Calculated properties

According to r²SCAN+rVV10, Cr(110) bonded to tetragonal zirconia-type HfO₂(101) has a film–substrate separation of 1.20 Å.

At the r²SCAN+rVV10 level, a Pt(111)/ScAl₃N₄(010) [wurtzite (11-20)] junction (remark: this method failed a lab check: work of separation) shows a work of separation (WoS) of 2.78 J m⁻².